Computed values

crystal	system	theory	remark	principal ²⁹Si hyperfine value (smallest in size) [MHz]	principal ²⁹Si hyperfine value (middle in size) [MHz]	principal ²⁹Si hyperfine value (largest in size) [MHz]
elemental silicon	H_i defect, charge 0, spin 1/2, about D3d symmetry, nucleus: Si with 4 Si at 2.36 Å, 6.68 Å from the atom with the most spin, mean of 6 alike	HSE06	this charge is never the stable one; probably depends on the cell's size; rough, as it's sensitive to the k-mesh; the isotropic part lacks core polarization	-6.92	-6.93	-6.97